Simulation summary

| compound | symmetry | system | functional | remark | result |
|---|---|---|---|---|---|
| K2TiF6 | P-3m1 | +4.5% shear strain between [11-20] and [1-100] | PBEsol | - | ΔE vs. the undeformed cell 1.687 meV atom⁻¹; stress in shear 0.812 GPa |
| CdCuNiTi | P4mm | - | r2SCAN | doubtful: it includes the strain energy of another functional's geometry | formation energy per atom -0.16 eV per atom |
| BeCo2O3 | Imm2 | -1% biaxial strain in the (001) plane | SevenNet-l3i5 (machine-learned potential) | - | mean atomic volume 10.5 Å3/atom |
| Ni₂Au | Immm | using the PtNi₂ cell parameters | PBEsol | - | nearest-neighbor distance averaged over all atoms 2.517 Å; average of the 12 shortest interatomic distances from the Au site 2.585 Å |
| Sn₃SSeTe | P3m1 | - | LDA | - | Hill-averaged shear modulus G_H 33.83 GPa; Hill-averaged Young's modulus 85.49 GPa; C11 105.2 GPa; C12 32.12 GPa; C13 46.58 GPa; C33 81.79 GPa |
| AlGaO₃ | R-3 | - | PBEsol | - | formation energy per atom -2.51 eV per atom |
| InScYN₃ | Cmcm | - | LAK | doubtful: it includes the strain energy of another functional's geometry | E − E(I4mm ordering) -4.304 meV atom⁻¹ |
| Ga₄In₄S₃Se₅ | P3m1 | shear strain of +6.75% between the [1-100] and [0001] directions | PET-OMat-S+D3(BJ) (machine-learned potential) | doubtful | ΔE vs. the undeformed cell -0.309 meV atom⁻¹; stress in shear -0.021 GPa |